First-principles data

formula & space group & system & functional & remark & surface energy per unit area [J/m2] \\
\hline
monoclinic Pd$_2$Ag$_5$ (001) & C2/c & d$_{slab}$ = 7.3 Å & GGA-PBEsol & - & 1.45 \\
tetragonal TiNb$_2$CN$_2$ (110) & I4/mmm & d$_{slab}$ = 4.3 Å & MACE-MPA-0 (machine-learned potential) & - & 1.61 \\
hexagonal HCoOCl (11$\bar{2}$0) & P6$_3$mc & d$_{slab}$ = 4.9 Å & r2SCAN+rVV10 & doubtful: it includes the strain energy of another functional's geometry & 0.56 \\
tetragonal Ta$_4$WC$_5$ (110) & I4/mmm & d$_{slab}$ = 8.8 Å & r²SCAN & - & 1.56 \\
tetragonal Nb$_2$MoGa$_2$ (101) & P4/mbm & d$_{slab}$ = 6.2 Å & HISS & doubtful: it includes the strain energy of another functional's geometry & 2.61 \\
tetragonal Ta$_8$Ir (110) & I4/mmm & d$_{slab}$ = 20.5 Å & HSE06 & doubtful: it includes the strain energy of another functional's geometry & 2.91 \\
tetragonal La$_4$AgAl (101) & P4/mmm & d$_{slab}$ = 10.9 Å & HSE06 & doubtful: it includes the strain energy of another functional's geometry & 0.90 \\
monoclinic RuAsSe (110) & P2$_1$/c & d$_{slab}$ = 8.2 Å & r²SCAN & - & 1.27 \\
tetragonal Fe$_5$Pt$_2$PdNi$_2$ (110) & P4/mmm & d$_{slab}$ = 5.6 Å & PET-OMat-S (machine-learned potential) & - & 2.13 \\
orthorhombic TaWN$_2$ (010) & Cmc2$_1$ & d$_{slab}$ = 8.7 Å & r2SCAN+D3(BJ) & - & 2.88 \\
MgScCu2 & Fm-3m & (110) surface, 6.7 Å film & HSEsol & doubtful: it includes the strain energy of another functional's geometry & 1.35 \\
AcLaS4 & Cm & (010) surface, 12.9 Å film & PET-OMat-S (machine-learned potential) & - & 0.51 \\
pyrite-type PdSe$_2$ (001) & - & d$_{slab}$ = 12.5 Å & GGA-PBEsol & - & 0.35 \\
HgZnSeTe & P3m1 & (11-20) surface, 4.3 Å film & SevenNet-0 (machine-learned potential) & - & 0.07 \\
hexagonal Sc$_2$CS (11$\bar{2}$0) & P6$_3$/mmc & d$_{slab}$ = 5.1 Å & r2SCAN+rVV10 & - & 2.14 \\
trigonal HfTaN$_2$ (10$\bar{1}$0) & P$\bar{3}$m1 & d$_{slab}$ = 10.3 Å & PET-MAD-S 1.6 (machine-learned potential) & - & 0.70 \\